Calculated properties

1. sodium indium tungsten oxide NaInW2O8 (space group P2/c): HSE06, of the electrons alone, at long wavelengths refractive index anisotropy (Δn) 0.209, refractive index 1.937
2. ordered GeSe0.875S0.125 (space group P-1): r2SCAN, of the electrons alone, at long wavelengths refractive index anisotropy (Δn) 0.150, refractive index 3.519
3. barium molybdenum oxide Ba3Mo2O9 (space group C2/c): HSE06, of the electrons alone, at long wavelengths refractive index anisotropy (Δn) 0.104, refractive index 2.024
4. AgZn2BO4 (space group I-42m): r2SCANh, of the electrons alone, at long wavelengths refractive index anisotropy (Δn) 0.042, refractive index 2.002
5. Gd2O2Te (space group I4/mmm): HSE06, on the structure from r2SCAN, of the electrons alone, at long wavelengths refractive index anisotropy (Δn) 0.286, refractive index 2.502
6. perovskite LuGaO3 (space group Pnma): r2SCANh, of the electrons alone, at long wavelengths refractive index anisotropy (Δn) 0.031, refractive index 2.008
7. ordered Ge0.125Si0.875 (space group P-43m): r2SCANh, of the electrons alone, at long wavelengths refractive index anisotropy (Δn) 0.000, refractive index 3.380
8. GaCl2 (space group Pnna): r2SCANh, of the electrons alone, at long wavelengths refractive index anisotropy (Δn) 0.079, refractive index 1.775
9. strontium lutetium oxide SrLu2O4 (space group Pnma): r2SCAN, of the electrons alone, at long wavelengths refractive index anisotropy (Δn) 0.054, refractive index 1.984
10. Ga3In2Y3O12 garnet: r2SCANh, of the electrons alone, at long wavelengths refractive index anisotropy (Δn) 0.000, refractive index 1.927
11. Zn2SiO4 phase II: r2SCAN, of the electrons alone, at long wavelengths refractive index anisotropy (Δn) 0.021, refractive index 1.794; vs observed: Zn2SiO4 (willemite, R-3): size of the birefringence = 0.03 (at 589 nm), refractive index = 1.69 (at 589 nm, single value)
12. SrNi2V2O8 (space group I41cd): HSE06, on the structure from r2SCAN+U, of the electrons alone, at long wavelengths refractive index anisotropy (Δn) 0.022, refractive index 2.046